Computed values

* PtIr$_4$Ti (F-43m): HSE06 density of states within about 0.2 eV of the Fermi level 0.856 states/eV per atom
* ZrRhPdAu (Pmmm): HSE06 density of states within about 0.2 eV of the Fermi level 0.134 states/eV per atom, shear modulus (Hill average) 92.28 GPa, Young's modulus (Hill average) 239.5 GPa, Poisson's ratio (Hill average) 0.298, longitudinal speed of sound in a polycrystal 5.006 km/s, transverse speed of sound in a polycrystal 2.687 km/s
* HfFeF$_6$ (R-3m): PBEsol (remark: doubtful: two programs disagree under PBEsol) density of states within about 0.2 eV of the Fermi level 0.815 states/eV per atom
* Cu$_3$Ag$_2$Ta (P4mm), under an applied pressure of 4 GPa: HSE06 density of states within about 0.2 eV of the Fermi level 0.432 states/eV per atom
* NiGe (P4/nmm): HSE06 density of states within about 0.2 eV of the Fermi level 0.233 states/eV per atom, mean Fermi velocity 7.930 10⁵ m/s
* CrMnB$_2$ (Amm2): HISS density of states within about 0.2 eV of the Fermi level 0.157 states/eV per atom, spin polarisation near the Fermi level 1.18 %, largest spin moment on one atom 3.567 μB
* CrB-type NbB, (010) in-plane biaxial strain of +3%: PBEsol density of states within about 0.2 eV of the Fermi level 0.232 states/eV per atom, mean Fermi velocity 5.577 10⁵ m/s, energy relative to the unstrained cell 38.02 meV/atom, mean in-plane stress, positive in tension 17.21 GPa
* Mo$_2$W$_2$NbTa$_3$ (Pmm2): r²SCAN density of states within about 0.2 eV of the Fermi level 0.690 states/eV per atom
* IrRuY (Imma), (001) in-plane biaxial strain of +1.5%: HSE06 density of states within about 0.2 eV of the Fermi level 0.675 states/eV per atom, energy relative to the unstrained cell 5.105 meV/atom, mean in-plane stress, positive in tension 3.130 GPa
* TiZrHf$_2$N$_4$ (P4mm): r2SCAN+SOC density of states within about 0.2 eV of the Fermi level 0.344 states/eV per atom
* ScGe (Cmcm), +1.5% shear strain between [001] and [100]: BLYP density of states within about 0.2 eV of the Fermi level 0.567 states/eV per atom, mean Fermi velocity 4.015 10⁵ m/s, energy relative to the unstrained cell 1.117 meV/atom, shear stress 1.184 GPa
* NiPtMoV (Pmmm): SCAN density of states within about 0.2 eV of the Fermi level 0.810 states/eV per atom, mean Fermi velocity 3.319 10⁵ m/s
* Sn$_4$Ni (I4/mmm), (001) in-plane biaxial strain of +2.4%: SCAN density of states within about 0.2 eV of the Fermi level 0.495 states/eV per atom
* Zr$_2$S (P-3m1): optB88-vdW density of states within about 0.2 eV of the Fermi level 0.412 states/eV per atom, mean Fermi velocity 3.507 10⁵ m/s
* Hf$_3$C$_2$N (P-3m1), +3.6% shear, axes [0001] and [1-100]: r²SCAN density of states within about 0.2 eV of the Fermi level 0.149 states/eV per atom, energy relative to the unstrained cell 9.968 meV/atom, shear stress 7.427 GPa
* HfIrRhIn (I-4m2): LDA density of states within about 0.2 eV of the Fermi level 0.244 states/eV per atom, mean Fermi velocity 7.773 10⁵ m/s
* WGeSi (F222): HISS density of states within about 0.2 eV of the Fermi level 0.291 states/eV per atom
* Pd$_2$CoAgAs$_2$ (P-4m2): TM density of states within about 0.2 eV of the Fermi level 0.549 states/eV per atom, spin polarisation near the Fermi level 11.90 %, largest spin moment on one atom 1.344 μB
* Nb3Au (Pm-3n), -0.5% biaxial strain in the (110) plane: r²SCAN density of states within about 0.2 eV of the Fermi level 1.395 states/eV per atom, energy relative to the unstrained cell 0.664 meV/atom, mean in-plane stress, positive in tension -1.338 GPa
* ZrTiMo2N2 (Pm): HSE06 density of states within about 0.2 eV of the Fermi level 0.435 states/eV per atom
* ZnCu$_2$Mg$_3$ (Cmmm): AM05 density of states within about 0.2 eV of the Fermi level 0.287 states/eV per atom
* AuLaSi (Pmmm): HSE06 density of states within about 0.2 eV of the Fermi level 0.336 states/eV per atom
* ZnTaTiC (R3m): r²SCAN density of states within about 0.2 eV of the Fermi level 0.582 states/eV per atom, mean Fermi velocity 3.368 10⁵ m/s, Drude plasma energy (mean over directions) 4.020 eV, Drude plasma energy (in the basal plane) 4.220 eV, Drude plasma energy (along c) 3.586 eV, resistivity times mean free path, ρλ (mean over directions) 11.87 10⁻¹⁶ Ω m²
* SrLaAgIn (F-43m): r²SCAN density of states within about 0.2 eV of the Fermi level 0.705 states/eV per atom, mean Fermi velocity 4.234 10⁵ m/s
* PbTi$_2$Zr$_2$Sb (I4mm): WC density of states within about 0.2 eV of the Fermi level 0.882 states/eV per atom
* InPtMg (F-43m): LAK density of states within about 0.2 eV of the Fermi level 0.438 states/eV per atom, mean Fermi velocity 9.054 10⁵ m/s
* AlAu$_8$ (I4/mmm): r2SCAN+rVV10 (remark: doubtful) density of states within about 0.2 eV of the Fermi level 0.311 states/eV per atom
* Sn$_5$C (I-4m2): PBEsol density of states within about 0.2 eV of the Fermi level 0.321 states/eV per atom, Drude plasma energy (mean over directions) 2.938 eV, Drude plasma energy (in the basal plane) 3.220 eV, Drude plasma energy (along c) 2.273 eV, resistivity times mean free path, ρλ (mean over directions) 33.83 10⁻¹⁶ Ω m², resistivity times mean free path, ρλ (in the basal plane) 28.54 10⁻¹⁶ Ω m²
* Al$_2$NiCo (Cm), cell parameters taken from PtNiAl$_2$: HSEsol density of states within about 0.2 eV of the Fermi level 0.280 states/eV per atom, spin polarisation near the Fermi level -32.09 %, largest spin moment on one atom 1.733 μB
* Sn$_2$TiSe$_6$ (C2/m), uniaxial strain ε = -3.6% along [010]: r2SCAN+D3(BJ) density of states within about 0.2 eV of the Fermi level 0.182 states/eV per atom, energy relative to the unstrained cell 11.12 meV/atom, uniaxial stress, positive in tension -3.602 GPa
* ZnV$_5$ (Cmmm): LDA density of states within about 0.2 eV of the Fermi level 1.126 states/eV per atom
* full-Heusler AlCo$_2$Mn, (001) in-plane biaxial strain of +1.6%: r²SCAN density of states within about 0.2 eV of the Fermi level 0.623 states/eV per atom, mean Fermi velocity 1.851 10⁵ m/s, spin polarisation near the Fermi level 20.62 %, largest spin moment on one atom 2.954 μB, energy relative to the unstrained cell 4.955 meV/atom, mean in-plane stress, positive in tension 4.373 GPa